Calculated properties

1. MoO2F2 adsorbed on Mo(110) precovered with 14.3 Zn per nm², 1.12 nm² cell: optB88-vdW//rev-vdW-DF2 (remark: the same calculation in rev-vdW-DF2 missed its lab check on clean surfaces; it may split as it lands) weakening of adsorption relative to the clean surface (positive if weaker) 2.84 eV
2. atomic H adsorbed on Si-terminated C54-TiSi2(111) precovered with 1.7 C6H6 per nm², 1.82 nm² cell: r2SCAN+rVV10//rev-vdW-DF2 (remark: the same calculation in rev-vdW-DF2 missed its lab check on clean surfaces; the clean surface's cell may differ in width) weakening of adsorption relative to the clean surface (positive if weaker) 0.04 eV
3. SiH2I2/Si-terminated Mo3Si(110) with an F precoverage of 14.8 nm⁻², slab area 1.35 × 10⁻¹⁴ cm² per cell: optB88-vdW//rev-vdW-DF2 (remark: the same calculation in rev-vdW-DF2 missed its lab check on clean surfaces; the surface itself rearranges; the layer rearranges into a lower form than its reference; an adsorbed state may be short-lived; it may split as it lands; may include a further rebuilding of the surface; it binds differently on the clean surface) weakening of adsorption relative to the clean surface (positive if weaker) 1.20 eV
4. MoO2Cl2 adsorbed on Si-terminated tetragonal MoSi2(112) precovered with 4.0 N(CH3)2 per nm², 1.24 nm² cell: RPBE//rev-vdW-DF2 (remark: the same calculation in rev-vdW-DF2 missed its lab check on clean surfaces; the surface itself rearranges; it may split as it lands; an adsorbed state may be short-lived) weakening of adsorption relative to the clean surface (positive if weaker) 1.29 eV
5. SiH3 on Si-terminated tetragonal WSi2(112) in the presence of preadsorbed oxygen (12.9 × 10¹⁴ atoms/cm²), slab area 1.24 × 10⁻¹⁴ cm² per cell: rev-vdW-DF2 (remark: this method missed its lab check on clean surfaces; the surface itself rearranges; an adsorbed state may be short-lived; may include a further rebuilding of the surface) weakening of adsorption relative to the clean surface (positive if weaker) 0.62 eV
6. NbI5/Si-terminated NbSi2(10-12) with an I precoverage of 5.2 nm⁻², slab area 1.53 × 10⁻¹⁴ cm² per cell: RPBE//rev-vdW-DF2 (remark: the same calculation in rev-vdW-DF2 missed its lab check on clean surfaces; it may split as it lands; an adsorbed state may be short-lived; it binds differently on the clean surface) weakening of adsorption relative to the clean surface (positive if weaker) 1.67 eV
7. atomic I adsorbed on Ni/Si-terminated NiSi(111) precovered with 1.9 Me-amd per nm², 1.54 nm² cell, Me-amd: N,N'-dimethylacetamidinate: RPBE//rev-vdW-DF2 (remark: the same calculation in rev-vdW-DF2 missed its lab check on clean surfaces; the layer rearranges into a higher form than its reference, and a lower one may exist; the search may have missed a lower arrangement of the layer; the clean surface's cell may differ in width) weakening of adsorption relative to the clean surface (positive if weaker) 0.17 eV
8. (CH3)3CNH2* on tmm-precovered Ru(0001) (2.9 tmm/nm²), 1.02 nm² cell, tmm: trimethylenemethane: optB88-vdW//rev-vdW-DF2 (remark: the same calculation in rev-vdW-DF2 missed its lab check on clean surfaces; it binds differently on the clean surface) weakening of adsorption relative to the clean surface (positive if weaker) 0.96 eV
9. Si3H8 adsorbed on Si-terminated CoSi2(111) precovered with 0.7 iPr-dad per nm², 1.49 nm² cell, iPr-dad: 1,4-diisopropyl-1,4-diazabutadiene: RPBE//rev-vdW-DF2 (remark: the same calculation in rev-vdW-DF2 missed its lab check on clean surfaces; the clean surface's cell may differ in width) weakening of adsorption relative to the clean surface (positive if weaker) 0.02 eV
10. Rh(acac)(cod) adsorbed on Rh(111) precovered with 11.4 Al per nm², 1.57 nm² cell, acac: acetylacetonate, cod: 1,5-cyclooctadiene: rev-vdW-DF2 (remark: this method missed its lab check on clean surfaces; a bond is so stretched that an adsorbate may be little more than its pieces; the layer has a lower arrangement that the search missed; the search may have missed a lower arrangement of the layer; it binds differently on the clean surface) weakening of adsorption relative to the clean surface (positive if weaker) -1.47 eV
11. SiH3N(CH3)2 adsorbed on a MnP-type RhSi(011) slab (axes b < a < c), Si-terminated and precovered with 7.6 Cl per nm², slab area 1.58 × 10⁻¹⁴ cm² per cell: rev-vdW-DF2 (remark: this method missed its lab check on clean surfaces; the layer rearranges into a higher form than its reference, and a lower one may exist; an adsorbed state may be short-lived; it may split as it lands) weakening of adsorption relative to the clean surface (positive if weaker) 0.78 eV
12. Al(CH3)2Cl adsorbed on Al/Ni-terminated NiAl(110) precovered with 7.5 CH3 per nm², 0.94 nm² cell: RPBE//rev-vdW-DF2 (remark: the same calculation in rev-vdW-DF2 missed its lab check on clean surfaces; an adsorbed state may be short-lived; the layer has a lower arrangement that the search missed; it binds differently on the clean surface) weakening of adsorption relative to the clean surface (positive if weaker) 0.51 eV
13. SiH2I2 adsorbed on Si-terminated PtSi(011) (axes b < a < c) precovered with 4.4 PF3 per nm², slab area 1.58 × 10⁻¹⁴ cm² per cell: r2SCAN+rVV10//rev-vdW-DF2 (remark: the same calculation in rev-vdW-DF2 missed its lab check on clean surfaces; the layer has a lower arrangement that the search missed; the search may have missed a lower arrangement of the layer; it binds differently on the clean surface) weakening of adsorption relative to the clean surface (positive if weaker) 0.15 eV
14. OH on Ir(111) in the presence of preadsorbed EtCp (1.2 ligands/nm²), slab area 1.61 × 10⁻¹⁴ cm² per cell: RPBE//rev-vdW-DF2 (remark: the same calculation in rev-vdW-DF2 missed its lab check on clean surfaces; the clean surface's cell may differ in width) weakening of adsorption relative to the clean surface (positive if weaker) -0.10 eV
15. TaI5 on Al-terminated Al3Ta(110) with 5.0 preadsorbed C2H5 per nm², slab area 1.4 × 10⁻¹⁴ cm² per cell: r2SCAN+rVV10//rev-vdW-DF2 (remark: the same calculation in rev-vdW-DF2 missed its lab check on clean surfaces; an adsorbed state may be short-lived; it binds differently on the clean surface) weakening of adsorption relative to the clean surface (positive if weaker) 2.17 eV
16. Ta(CH3)3Cl2 on Si-terminated TaSi2(10-12) with 6.5 preadsorbed CH3 per nm², slab area 1.53 × 10⁻¹⁴ cm² per cell: rev-vdW-DF2 (remark: this method missed its lab check on clean surfaces; the surface itself rearranges; it binds differently on the clean surface) weakening of adsorption relative to the clean surface (positive if weaker) 0.78 eV
17. Cu(P(CH3)3)Cp adsorbed on Al-terminated θ-CuAl2(001) precovered with 6.6 CH3 per nm², slab area 1.83 × 10⁻¹⁴ cm² per cell: rev-vdW-DF2 (remark: this method missed its lab check on clean surfaces; it binds differently on the clean surface) weakening of adsorption relative to the clean surface (positive if weaker) 1.15 eV
18. H2 adsorbed on the CH3-precovered (8.6 nm⁻²), Al/Sc-terminated Al3Sc(111) surface, slab area 1.16 × 10⁻¹⁴ cm² per cell: rev-vdW-DF2 (remark: this method missed its lab check on clean surfaces; it binds differently on the clean surface) weakening of adsorption relative to the clean surface (positive if weaker) 0.21 eV
19. Co(CO)3(NO)* on Co/Si-terminated CoSi(100) precovered with 4.3 I*/nm², slab area 1.17 × 10⁻¹⁴ cm² per cell: r2SCAN+rVV10//rev-vdW-DF2 (remark: the same calculation in rev-vdW-DF2 missed its lab check on clean surfaces; the surface itself rearranges; an adsorbed state may be short-lived; a pose with a barely broken bond is lower; it may split as it lands; the slab's lower magnetic state isn't used) weakening of adsorption relative to the clean surface (positive if weaker) 0.04 eV
20. SiH3SiHSiH3 adsorbate on RuSi(110) in the CsCl structure, terminated by both Ru and Si, carrying 14.4 preadsorbed Si per nm², slab area 0.97 × 10⁻¹⁴ cm² per cell: rev-vdW-DF2 (remark: this method missed its lab check on clean surfaces; the surface itself rearranges; a bond is so stretched that an adsorbate may be little more than its pieces; an adsorbed state may be short-lived; the clean surface was searched harder than the layer) weakening of adsorption relative to the clean surface (positive if weaker) 2.47 eV
21. CCHCHCC/CoAl(110) adsorption system (Al/Co-terminated, 13.2 Al/nm² preadsorbed), slab area 0.91 × 10⁻¹⁴ cm² per cell: rev-vdW-DF2 (remark: this method missed its lab check on clean surfaces; the clean surface was searched harder than the layer) weakening of adsorption relative to the clean surface (positive if weaker) 0.91 eV
22. SiH3CH3 adsorbed on Si-terminated IrSi(011) (axes b < a < c) precovered with 4.4 PF3 per nm², slab area 1.57 × 10⁻¹⁴ cm² per cell: RPBE//rev-vdW-DF2 (remark: the same calculation in rev-vdW-DF2 missed its lab check on clean surfaces; it may split as it lands) weakening of adsorption relative to the clean surface (positive if weaker) 0.01 eV